- InAl3N2As2 in No. 156: optB86b-vdW enthalpy of formation -0.43 eV/atom
- SrPbSe2 in No. 123: r²SCAN conduction-band effective mass 0.17 m_e